DFT results

Task: estimate the GGA-PBEsol result for an Al$_\text{B}$ center in Ni$_2$B [I4/mcm] (6.25% Al-doped).
Answer: average DOS within approximately ±0.4 eV of the Fermi level 0.663 states/eV per atom

Task: estimate the GGA-PBEsol result for CaCu$_2$Au$_2$Al$_8$ [C2/m].
Answer: average DOS within approximately ±0.4 eV of the Fermi level 0.240 states/eV per atom

Q: What does optB88-vdW give for a V$_\text{O}^{0}$ center (6-fold site) in Ba$_3$LaSn$_2$O$_9$ [P$\bar{3}$m1] (30-atom simulation cell)?
A: The average DOS within approximately ±0.4 eV of the Fermi level is 0.001 states/eV per atom.

Q: What does MS-B86bl give for Nb$_3$GeC [Cmcm]?
A: The average DOS within approximately ±0.4 eV of the Fermi level is 0.423 states/eV per atom.

Q: What does HSE give for CeAl$_2$Ge$_2$ [P$\bar{3}$m1] (remark: doubtful: the cells may be in different spin or electronic states, so their differences needn't come from the stated change)?
A: The average DOS within approximately ±0.4 eV of the Fermi level is 0.595 states/eV per atom, the spin polarization near the Fermi level is 59.12 % and the maximum local spin moment is 1.051 μB.

Q: What does GGA-PBEsol give for YMnRuC$_2$ [I$\bar{4}$m2]?
A: The average DOS within approximately ±0.4 eV of the Fermi level is 0.632 states/eV per atom, the spin polarization near the Fermi level is -13.35 % and the maximum local spin moment is 0.550 μB.

Q: What does r2SCAN+SOC give for a Bi$_\text{Sn}$ center (site 1 of 3) in Sn$_5$HgSe$_6$ [C2/m] (sublattice concentration 1/15)?
A: The average DOS within approximately ±0.4 eV of the Fermi level is 0.263 states/eV per atom.

Q: What does GGA-PBEsol give for Hf substituting for Sc in SrScSb [I4/mmm] (1 in 10)?
A: The average DOS within approximately ±0.4 eV of the Fermi level is 1.103 states/eV per atom.

Task: estimate the SCAN+rVV10 result for Y$_{10}$Ga$_3$As$_3$ [P$\bar{6}$2m].
Answer: average DOS within approximately ±0.4 eV of the Fermi level 0.634 states/eV per atom

Q: What does r²SCAN give for a V$_\text{La}^{0}$ center in La$_2$MnPt$_3$As$_4$ [P$\bar{4}$m2] (30-atom simulation cell) (remark: not the ground state)?
A: The average DOS within approximately ±0.4 eV of the Fermi level is 0.307 states/eV per atom, the spin polarization near the Fermi level is -2.26 %, the M$_{tot}$ per cell is 12.51 μB and the maximum local spin moment is 3.958 μB.

Task: estimate the mBEEF result for SrMgInAl$_2$ [Imm2].
Answer: average DOS within approximately ±0.4 eV of the Fermi level 0.247 states/eV per atom

Q: What does r²SCAN give for an Au$_\text{Ir}$ center in Ca$_4$Ir [Pm$\bar{3}$m] (sublattice concentration 1/8)?
A: The average DOS within approximately ±0.4 eV of the Fermi level is 0.615 states/eV per atom.

Q: What does r2SCAN+rVV10 give for a V$_\text{Se}^{0}$ center (site 4 of 8) in NbWMo$_2$Se$_8$ [Cm] (24-atom simulation cell)?
A: The average DOS within approximately ±0.4 eV of the Fermi level is 0.376 states/eV per atom.

Q: What does LDA give for a Se$_\text{P}$ center in CrPd$_5$P [P4/mmm] (sublattice concentration 1/4)?
A: The average DOS within approximately ±0.4 eV of the Fermi level is 0.737 states/eV per atom, the spin polarization near the Fermi level is 70.41 %, the M$_{tot}$ per cell is 13.56 μB and the maximum local spin moment is 3.070 μB.

Task: estimate the MS1 result for a neutral Zn vacancy (site 1 of 3) in Sr5Zn6 [Cmmm] (33-atom cell).
Answer: average DOS within approximately ±0.4 eV of the Fermi level 0.806 states/eV per atom

Task: estimate the OFR2 result for an Os$_\text{Fe}$ center in ScCoFeSi$_2$ [I$\bar{4}$m2] (sublattice concentration 1/5).
Answer: average DOS within approximately ±0.4 eV of the Fermi level 0.558 states/eV per atom

Q: What does r²SCAN give for a V$_\text{Ni}^{0}$ center in SrPdNiSb$_2$ [P4/nmm] (30-atom simulation cell)?
A: The average DOS within approximately ±0.4 eV of the Fermi level is 0.525 states/eV per atom.

Q: What does GGA-PBEsol give for Zr2Ti2As4Te3Se [C2]?
A: The average DOS within approximately ±0.4 eV of the Fermi level is 0.208 states/eV per atom and the E$_{mix}$ (ref. ZrTiAs$_2$Te$_2$ and ZrTiAs$_2$Se$_2$, both Imm2) is 15.38 meV per atom.

Task: estimate the GGA-PBEsol result for InAg6Al [P4/mmm].
Answer: average DOS within approximately ±0.4 eV of the Fermi level 0.282 states/eV per atom

Task: estimate the LDA result for Si substituting for Al in Pt3Al [I4/mcm] (1 in 8).
Answer: average DOS within approximately ±0.4 eV of the Fermi level 0.493 states/eV per atom

Q: What does HSE give for a P$_\text{Se}$ center in Pd$_3$Tl$_2$Se$_2$ [R$\bar{3}$m] (sublattice concentration 1/8)?
A: The average DOS within approximately ±0.4 eV of the Fermi level is 0.361 states/eV per atom.

Task: estimate the GGA-PBEsol result for Mg substituting for Al (6-fold site) in delta-Pd2Al3 [P-3m1] (1 in 27).
Answer: average DOS within approximately ±0.4 eV of the Fermi level 0.244 states/eV per atom

Q: What does HISS give for TaW$_3$S$_2$Se$_6$ [Pm]?
A: The average DOS within approximately ±0.4 eV of the Fermi level is 0.169 states/eV per atom.

Q: What does GGA-PBEsol give for an Y$_\text{Ca}$ center in CaCu$_2$Zn$_3$ [P6/mmm] (sublattice concentration 1/6)?
A: The average DOS within approximately ±0.4 eV of the Fermi level is 0.449 states/eV per atom.

Q: What does HSE give for an Ag$_\text{Rh}^{0}$ center in YRhAuAg [Pmmm] (32-atom simulation cell)?
A: The average DOS within approximately ±0.4 eV of the Fermi level is 0.346 states/eV per atom.

Q: What does HSE give for a neutral Pd vacancy (next to 1 Al, 6 Pd and 7 Sc) in Sc2Pd3Al [P-3m1] (48-atom cell)?
A: The average DOS within approximately ±0.4 eV of the Fermi level is 0.446 states/eV per atom.

Task: estimate the r²SCAN result for a Ga$_\text{Si}$ center (next to 9 Ir and 1 Ni) in Ir$_3$NiSi$_2$ [Pmc2$_1$] (sublattice concentration 1/8).
Answer: average DOS within approximately ±0.4 eV of the Fermi level 0.554 states/eV per atom

Q: What does r²SCAN give for ScNbP [Pnma]?
A: The average DOS within approximately ±0.4 eV of the Fermi level is 0.442 states/eV per atom.

Task: estimate the HSE result for the (100) surface of TiCu4 [Pnma] (8.9 Å film).
Answer: average DOS within approximately ±0.4 eV of the Fermi level 0.386 states/eV per atom

Task: estimate the HSE result for a Ti$_\text{W}$ center in WAl$_{12}$ [Im$\bar{3}$] (sublattice concentration 1/4).
Answer: average DOS within approximately ±0.4 eV of the Fermi level 0.343 states/eV per atom

Q: What does GGA-PBEsol give for a Co$_\text{Cr}$ center in Cr [Im$\bar{3}$m] (12.5% Co-doped) (remark: doubtful)?
A: The average DOS within approximately ±0.4 eV of the Fermi level is 0.756 states/eV per atom, the spin polarization near the Fermi level is 20.10 %, the M$_{tot}$ per cell is 2.674 μB and the maximum local spin moment is 1.112 μB.

Q: What does r2SCAN+SOC give for a neutral Au vacancy (site 7 of 7) in SrPtAu11 [P-1] (26-atom cell)?
A: The average DOS within approximately ±0.4 eV of the Fermi level is 0.279 states/eV per atom.